First-principles data

gas-phase dissociative electron attachment e⁻ + Co(MeCp)(C4H6) → Co(C4H6) + MeCp⁻, ligand: butadiene | r2SCAN-D4//ωB97X-D3(BJ) (remark: not checked against measurements; the double hybrid and the other functionals disagree; a ground state's spin is unsure) | thermodynamic energy threshold E$_{thr}$ at 0 K 2.68 eV
gas-phase dissociative electron attachment e⁻ + Zr(NMe2)3(OSiH3) → Zr(NMe2)2(OSiH3)⁻ + NMe2 | B2GP-PLYP-D3(BJ)//ωB97X-D3(BJ) (remark: not checked against measurements) | thermodynamic energy threshold E$_{thr}$ at 0 K 3.51 eV
the gas-phase dissociative ionization e⁻ + CoH(cod) → Co(cod) + H⁺ + 2 e⁻, cod: 1,5-cyclooctadiene | PBE0-D3(BJ)//ωB97X-D3(BJ) (remark: not checked against measurements; a ground state's spin is unsure) | thermodynamic energy threshold E$_{thr}$ at 0 K 16.25 eV
the gas-phase ion-pair formation e⁻ + Ru(NMe2)2 → Ru(NMe2)⁻ + NMe2⁺ (rearranged) + e⁻ | r2SCAN-D4//ωB97X-D3(BJ) (remark: not checked against measurements) | thermodynamic energy threshold E$_{thr}$ at 0 K 8.20 eV